Simulation summary

monoclinic CdMg2CuO4 [Pm] by PET-OMat-S (machine-learned potential) => V/N 13.2 Å³ per atom
orthorhombic Ca2Mg2OF6 [Pmmn], +1% biaxial strain in the (001) plane by HSE06@PBE => calculated Eg^dir 6.407 eV
InBSb2 [P3m1] by DFT-PBEsol => crystal density 6.070 g/cc, ⟨dNN⟩ 2.425 Å, unit-cell edge length a 4.041 Å, unit-cell parameter c 7.140 Å, average first-shell bond length around the Sb site 2.388 Å
tetragonal SZO, -1.6% uniaxial strain along [001] by MACE-MPA-0 (machine-learned potential) => E_strained − E_unstrained 3.441 meV atom⁻¹, uniaxial tensile stress (negative in compression) -4.866 GPa
orthorhombic ordered In0.5Al0.5Sb [Amm2] by r2SCAN+D4 => near-Fermi-level density of states (DOS, window half-width ≈ 0.2 eV) 0.421 states/eV per atom
FeCoPtNi [Pmmm] by DFT (LDA) => V/N 11.6 Å³ per atom
2H-silicon, +1.2% uniaxial strain along [1-100] by DFT-PBEsol => E_strained − E_unstrained 1.447 meV atom⁻¹, uniaxial tensile stress (negative in compression) 1.977 GPa
MoSeTe, atomically thin sheet, +1.2% biaxial strain in its plane by Stillinger-Weber (force field) (remark: without LO-TO splitting) => highest optical phonon frequency at Γ 379 cm^-1
CuGaSe2 [P63/mmc], -1.5% biaxial strain in the (0001) plane by DFT-PBEsol => perpendicular strain ε⊥ along the (0001) normal 0.522 %
trigonal ordered In0.75Ga0.25Se0.625S0.375 [P3m1], -1.5% uniaxial strain along [1-100] by DFT (LDA) => calculated Eg^dir 0.336 eV
trigonal Cd5ZnTe6 [P3m1], +2.25% biaxial strain in the (11-20) plane by DFT (LDA) => calculated energy band gap 0.41 eV
orthorhombic CaVO2Se [Amm2] by CHGNet 0.3.0 (machine-learned potential) => softest optical mode frequency at q = 0 (negative if unstable) -330.6 cm^-1